Calculations on the band of the Si-O stretch of OH bonded to Si (mixed with the bend of OH bonded to Si; motion of the slab's own bonds; 6 modes per cell) at the reacting site before the step Ru(chd)(CO)3 → Ru(chd)(CO)2* + CO (chd = 1,3-cyclohexadiene) on (101)-oriented alpha-cristobalite SiO2 with 4.9 Q3 Si-OH surface sites per nm² (1.6 nm² surface cell) with r2SCAN+rVV10 yield a mean length of the stretching bonds of 1.630 Å, a Cartesian force constant between the bond's two atoms (along the bond) of 26.3 eV/Å² and a share of the named motion in the band of 55 %.